Calculated properties

RPBE//rev-vdW-DF2 gives the reaction Ta(CH3)(NH)Cl* → Ta(NH)Cl* + CH3* on N-terminated ε-TaN(10-11) (remark: this method puts whole depositions too far uphill) a ΔE$_{rxn}$ (species adsorbed separately) of 0.05 eV.
TASK on r2SCAN geometries predicts that the P-4m2 phase of Si$_{3}$Ge with aluminum substituted for 0.521% of its silicon atoms (1.9×10²⁰ dopants per cm³) (chemically ordered alloy, neutral supercell dopants, site coordinated by 2 Si + 2 Ge, host r2SCAN lattice constants, mm2 site symmetry, SOC neglected) (remark: not checked against measurements; another form is close in energy, and other methods may prefer it) has a free-hole count per dopant of 1.
PBEsol on r2SCAN geometries predicts that Os diffusing by the vacancy mechanism in VN (vanadium nitride) [P$\bar{6}$m2] (N-site substitutional–vacancy pair, vacancy also on the N site) (remark: not checked against measurements; the host rearranges differently round the pair and the lone vacancy) has a solute–vacancy binding enthalpy at 0 K (positive when the pair is bound) of 1.99 eV.
r2SCAN ΔSCF on r2SCAN+rVV10 geometries predicts that a surface N atom (bonded to 2 Si, and to O of the adsorbate; 0.3 Å above the adsorbate-free surface's top heavy atom) beside reacted O3 (split into OH (with H from the slab, on Si), O (on Si) and O (on N)) on β-Si3N4(0001) with 6.0 Si-H and 6.0 NH per nm² (coverage 0.67 per nm²) (remark: its lab check passed, but had no case like this; other products may be lower) has an initial-state component of the N 1s binding energy shift with respect to the substrate line of 3.06 eV.
binary-encounter-Bethe (BEB) theory on G0W0 levels//ωB97X-D3(BJ) gives gaseous Nb(O)Me2 (name: dimethyloxoniobium) (remark: not checked against measurements) a total EI cross section (50 eV) of 13.1 Å², a total EI cross section (70 eV) of 13.7 Å², a total EI cross section (100 eV) of 13.3 Å², a total EI cross section (200 eV) of 10.6 Å², a total EI cross section (500 eV) of 6.24 Å² and a total EI cross section (1000 eV) of 3.79 Å².
rev-vdW-DF2 predicts that Zr(CH3)2Cp adsorbed on Al-terminated D023-ZrAl3(110) (remark: this method missed its lab check) has a formation energy relative to Zr(s), CH$_{4}$(g) and H$_{2}$(g) of 4.46 eV.
DFT-r2SCAN predicts that Pbcn Hf$_{0.5}$Zr$_{0.5}$O$_{2}$ (on a (101) polar-phase template at +2% epitaxial strain, in its own energetically favored orientation, one Hf$_{16}$Zr$_{16}$O$_{64}$ quasirandom configuration) (remark: not checked against measurements) has a pseudocubic lattice parameter, shortest axis of 4.991 Å, a second-longest pseudocubic lattice parameter of 5.152 Å and a longest pseudocubic lattice constant of 5.654 Å.
HSE06 on r2SCAN geometries gives GaN (hexagonal, P63mc) with 6.25% Zr occupancy on the Ga site (2.7×10²¹ cm⁻³) (periodic charge-neutral doping, pristine r2SCAN lattice constants, SOC not included) (remark: not checked against measurements; dopant states pin the Fermi level, so the carrier count is an estimate) an E − E$_{VBM}$ of the second-lowest minority-spin Zr d level in the conduction band, band average of 6.01 eV, an E$_{bottom}$ of the second-lowest minority-spin Zr d level in the CB measured from the VBM of 5.77 eV, an upper edge of the second-lowest spin-minority Zr d level lying in the CB, above E$_{VBM}$ of 6.39 eV, an occupancy of the second-lowest spin-minority Zr d band inside the conduction band of 0.0 % and a Zr site share of the second-lowest spin-minority Zr d resonance in the conduction band of 50 %.
PBEsol ΔSCF on r2SCAN geometries gives the B$_{Ga}$-Cd$_{Ga}$ complex in wurtzite gallium nitride (charge -1, atom: B with 4 N at 1.57 to 1.71 Å, part of the defect) (remark: such values missed their lab check, which had only other elements) a B 1s core-level binding energy shift relative to substitutional B on the Ga site in charge state 0 of -0.53 eV.
ωB97M-V/SMD//B3LYP-D4 with no outer waters and a literature proton hydration energy gives [Fe(C$_{2}$H$_{3}$N$_{3}$)$_{2}$(H$_{2}$O)$_{4}$]³⁺(aq) ⇌ [Fe(C$_{2}$H$_{3}$N$_{3}$)$_{2}$(OH)(H$_{2}$O)$_{3}$]²⁺(aq) + H⁺(aq) (ligand, in any protonation state: 1,2,4-triazole) (remark: this method missed its lab check; the method's mean absolute error on like measurements is 4.1 log units) a pK_a at 25 °C of -8.7 and a standard free energy of reaction (ΔG°_r, 25 °C) of -49.7 kJ mol⁻¹.
ωB97M-V//ωB97X-D3(BJ) gives the gas-phase dissociation S(OtBu)2⁻ → S(OtBu) + OtBu⁻ (remark: not checked against measurements) an E$_{diss}$ at 0 K of 1.02 eV.
PBE0-D3(BJ)/SMD//B3LYP-D4 gives the aqueous cleavage of the Si-C bond of SiF3-CH2F (a cluster model of a low-k film, as made or after a plasma) by HF2⁻ (3 further explicit waters, etchant at 1 mol/L, associative path) (remark: this method missed its lab check) a relative Gibbs energy of intermediate 1 (adduct, 25 °C, separated reactants = 0) of -22.8 kJ mol⁻¹, a Gibbs free energy of TS2 (Si–F bond formation with H transfer) relative to the separated reactants at 25 °C of 9.4 kJ mol⁻¹, a G(INT2, adduct) − G(separated reactants) at 25 °C of -2.7 kJ mol⁻¹, a Gibbs energy of the third transition state relative to the separated reactants (Si-C breaks and 2 H transfers, 25 °C) of 78.4 kJ/mol and a product-complex free energy at 25 °C, referenced to the free reactants of -138.6 kJ mol⁻¹.
r2SCAN+rVV10 predicts that a bilayer of ZrSSe (S-Zr-Se from the bottom) with its upper layer shifted 7/12 of the cell's long diagonal from AbC CaB stacking (sites lettered from the bottom, anions in capitals, AbC AbC is at 1/3) (remark: not checked against measurements) has a ΔE$_{stack}$ vs. AbC AbC of 26.86 meV per unit cell, a vertical distance between the nearest atomic planes of adjacent layers of 3.216 Å and a Δφ (electrostatic potential in vacuum, above minus below) of -157.8 mV.
harmonic transition-state theory on RPBE//rev-vdW-DF2 predicts that IrH(PF$_{3}$)$_{4}$(ads) → Ir(PF$_{3}$)$_{4}$(ads) + H(ads) on Ir(111) at a CO precoverage of 5.6 nm⁻² (cell cross-section 1.61 nm^2) (remark: an adsorbed state may be short-lived; the barrier may be too high, as the path starts above the reactants' lowest state; may be too fast, as any rise to the separated fragments isn't counted; the reactant is unbound in this method, so this means little) has a log₁₀ of the forward rate constant k$_{f}$ (s⁻¹) at 200 °C of -17.8, a log₁₀ of the forward rate constant k$_{f}$ (s⁻¹) at 300 °C of -12.5 and a log₁₀ of the forward rate constant k$_{f}$ (s⁻¹) at 400 °C of -8.8.
ωB97X-D3(BJ) gives the transition state of the gas-phase protolysis WHCp2(OH) + H2O → WCp2(OH)2 + H2 (along the singlet reaction coordinate) a breaking W–H bond length of 1.89 Å, a W–H Mayer BO (bond being broken) of 0.42, a breaking H–O bond length of 1.44 Å, a H–O Mayer BO (bond being broken) of 0.24, an interatomic distance R(W-O) of the incipient bond of 2.12 Å and a BO_Mayer(W–O) of the forming bond of 0.64.
r2SCAN molecular dynamics gives the recoil ejection of SiI from the surface of H-passivated Si(111) (one H per top-layer Si) after substitution of I for H at 2.6 nm⁻² (kick along the outward normal to the group SiI as a whole, which has 3 Si-Si bonds to the surface and whose Si lies 2.48 Å below the highest atom, 1.15 nm² cell at 0 K, one trajectory after a recoil of 29.13 eV, the departing fragment being the kicked atoms with any ligands that hung on them, less any that have broken away) an E$_{kin}$,n of the outgoing fragment at 65.32 fs of 19.19 eV.
HSE06 on r2SCAN geometries gives an O atom (bonded to 3 Ga; 3.72 Å from the defect) at interstitial H (charge -1; as a hydroxyl; nearest metals Ga at 2.5 Å, Zn at 2.5 Å, Ga at 2.5 Å, Ga at 2.7 Å and Ga at 2.8 Å) in a-GaZnO (Ga:Zn = 2:1) (remark: such values missed their lab check; a learned potential made the glass; metals trap two of the electrons) a ¹⁷O quadrupole coupling constant (C_Q) of 6.37 MHz.
transition-state theory on RPBE with r2SCAN+rVV10's prefactor predicts that an isolated Sn adatom on Mo(211) (remark: the same calculation in r2SCAN+rVV10 missed its lab check on barriers; the prefactor is assumed, and may be tenfold off) has an exchange frequency per pathway with a surface atom at 25 °C of 1.3e-14 s⁻¹, an exchange frequency per pathway with a surface atom at 100 °C of 2.3e-09 s⁻¹, an exchange frequency per pathway with a surface atom at 250 °C of 0.0023 s⁻¹ and an exchange frequency per pathway with a surface atom at 400 °C of 4.8 s⁻¹.
r2SCAN+rVV10 gives the reaction Zn-O + NH3 → Zn-NH2 + H-O of one molecule with one Zn-O bond in amorphous Zn2SiO4 (at one 2.01 Å bond picked for a low transition state and for a low product, with the attacked Zn bonded to 4 O, and the leaving O to 1 Si and 2 Zn at angles of 94° and 143° to the bond, before the molecule comes) (remark: a learned potential made the glass) a Bader charge on Zn at the site of attack of 1.38 e and a net Bader charge on the departing O of -1.49 e.
LDA on r2SCAN+rVV10 geometries predicts that a wurtzite-phase Al$_{0.67}$Sc$_{0.33}$N(0001) layer between two molybdenum (110) contacts held at the same potential (8 cation planes thick, ordered alloy with zigzag chains of the rarer cation, bcc Mo strained to fit the film, single domain, with Si in place of all the outermost cations at its top interface, polarized away from the top interface) (remark: not checked against measurements; an interface reacted) has a top-contact Schottky barrier for electrons minus that of the stoichiometric contact of -0.29 eV.
DFT-r2SCAN predicts that an O vacancy near an interface of the Hf$_{0.5}$Zr$_{0.5}$O$_{2}$/SiO$_{2}$/Si(001) stack (4.6 Å into the amorphous Hf0.5Zr0.5O2 from interface 2, the first interface of SiO2 with Hf0.5Zr0.5O2, at a site bonded to 2 Hf + 1 Zr, Fermi level at the VBM of Si, against O2 molecules) (remark: one site in one model; a nearby site is lower; a lower state of another sort isn't counted; not checked against measurements) has an E$_{f}$ (q = 0) of 6.25 eV.
DFT-r2SCAN gives an O atom (bonded to 1 In, 1 Ga and 2 Zn; 3.06 Å from the defect) at interstitial H (charge +1; as a hydroxyl; nearest metals Ga at 2.5 Å, In at 2.7 Å, Ga at 2.9 Å, In at 3.1 Å and Zn at 3.1 Å) in amorphous InGaZnO4 (cooled at 3 K/ps) (remark: such values missed their lab check; a learned potential made the glass) a ¹⁷O quadrupole coupling constant (C_Q) of -2.40 MHz and a quadrupolar asymmetry of 0.54.
DFT-r2SCAN gives an O atom (bonded to 4 Zn; 3.81 Å from the defect) at an O vacancy (charge 0; the missing O was bonded to 2 In and 2 Zn; nearest metals Zn at 1.8 Å, In at 2.2 Å, In at 2.2 Å, Zn at 2.4 Å and Zn at 3.1 Å) in a-InZnO (In:Zn = 1:3) (remark: not checked against measurements; a learned potential made the glass; it may ionize in a larger cell; with the core hole its sign may differ) an initial-state O 1s core-level shift (CLS) from the mean O binding energy in the defect-free film of 0.18 eV and an O 1s binding energy shift in the initial-state approximation, relative to the same atom without the defect of 0.07 eV.
DFT-r2SCAN predicts that an O atom (bonded to 1 Ga and 3 Zn; 3.33 Å from the defect) at an O vacancy with one H 2.5 Å away (charge -1; as H on metal; the missing O was bonded to 2 Ga and 1 Zn; the metals nearest to the vacant site are Ga at 1.4 Å, Zn at 1.6 Å, Ga at 2.9 Å, Ga at 3.4 Å and Zn at 3.4 Å) in amorphous In-Ga-Zn oxide (In:Ga:Zn = 2:3:1) (remark: such values missed their lab check; a learned potential made the glass; metals trap two of the electrons, and in HSE06 such forms are almost never as stable as charge +1) has a ¹⁷O quadrupole coupling constant (C_Q) of 2.30 MHz and a quadrupolar asymmetry of 0.58.